First-principles data

Pd<sub>4</sub>Mo [I4/m, No. 87] by PBEsol+DMFT → largest paramagnetic-state d-shell local moment at long times 0.366 μB, highest instantaneous on-site magnetic moment of the d electrons 1.900 μB, quasiparticle mass enhancement 1.223
HgCdSTe [R3m] by PBEsol (remark: without LO-TO splitting) → highest phonon wavenumber at q = 0 (without LO–TO splitting) 257 cm^-1